Compound  Space group  Case  Functional  Result
2H-gallium(II) sulfide  -  Re substituting for S, 1 in 16  MS-PBEl  net spin moment of the cell 3 μB; largest spin moment on one atom 2.590 μB
TiTaN  #156  -  r²SCAN  density of states within about 0.4 eV of the Fermi level 0.293 states/eV per atom
Ti3Pt2PdZnIn2  #38  -  r²SCAN  lattice constant a 2.957 Å; lattice constant b 13.07 Å; lattice constant c 7.691 Å
WRu2Si (110)  #123  6.0 Å film  HSEsol+SOC  calculated band gap 0.00 eV